First-principles data

formula, system, theory, remark, result
amorphous InGaZnO4 generated with a cooling rate of 270 K/ps, "O atom (neighbours Zn at 1.85 Å (which has 4 O), Zn at 1.92 Å (4 O), In at 2.08 Å (6 O)), defect-free, melt-quenched sample 2, broadened by 1 eV, energy scale aligned to the experimental peak of ZnO", LAK with a full core hole on r2SCAN geometries, such values missed their lab check; a learned potential made the glass, "onset energy of the oxygen K-edge NEXAFS spectrum at the 0.25 Mb level 531.43 eV; centroid energy of the O K-edge absorption spectrum between 528 and 548 eV 538.68 eV; 1st peak energy in O K-XANES (of 4 peaks) 533.0 eV; O K-edge NEXAFS peak energy (2nd peak out of 4) 537.5 eV; oxygen K-edge NEXAFS peak position (3rd peak out of 4) 542.1 eV; E_peak (O K-edge XAS, peak 4 of 4) 544.3 eV"
amorphous oxide with a metal composition of In:Ga:Zn = 1:1:4, "O atom (neighbours Ga at 1.83 Å (which has 4 O), Zn at 1.92 Å (4 O), Zn at 1.98 Å (4 O)), defect-free, melt-quenched sample 2, broadened by 1 eV, energy scale aligned to the experimental peak of ZnO", LAK with a full core hole on r2SCAN geometries, such values missed their lab check; a learned potential made the glass, onset energy of the oxygen K-edge NEXAFS spectrum at the 0.25 Mb level 532.24 eV; centroid energy of the O K-edge absorption spectrum between 528 and 548 eV 538.41 eV; 1st peak energy in O K-XANES (of 2 peaks) 534.4 eV; O K-edge NEXAFS peak energy (2nd peak out of 2) 536.9 eV
amorphous oxide with a metal composition of In:Ga:Zn = 1:3:6, "O atom (neighbours Ga at 1.84 Å (which has 4 O), Ga at 1.87 Å (4 O), In at 2.09 Å (5 O)), defect-free, melt-quenched sample 2, broadened by 1 eV, energy scale aligned to the experimental peak of ZnO", r2SCAN with a full core hole, such values missed their lab check; a learned potential made the glass, onset energy of the oxygen K-edge NEXAFS spectrum at the 0.25 Mb level 532.77 eV; centroid energy of the O K-edge absorption spectrum between 528 and 548 eV 538.60 eV; 1st peak energy in O K-XANES (of 3 peaks) 534.5 eV; O K-edge NEXAFS peak energy (2nd peak out of 3) 537.7 eV; oxygen K-edge NEXAFS peak position (3rd peak out of 3) 546.3 eV
amorphous In-Ga-Zn oxide (In:Ga:Zn = 3:1:1), "O atom (neighbours Ga at 1.81 Å (which has 4 O), In at 2.08 Å (6 O), In at 2.17 Å (5 O)), defect-free, quenched sample 4, 1 eV broadening, energy scale calibrated to ZnO's measured peak", r2SCAN with half a core hole, such values missed their lab check; a learned potential made the glass, onset energy of the oxygen K-edge NEXAFS spectrum at the 0.25 Mb level 531.44 eV; centroid energy of the O K-edge absorption spectrum between 528 and 548 eV 538.80 eV; 1st peak energy in O K-XANES (of 3 peaks) 534.2 eV; O K-edge NEXAFS peak energy (2nd peak out of 3) 539.5 eV; oxygen K-edge NEXAFS peak position (3rd peak out of 3) 541.8 eV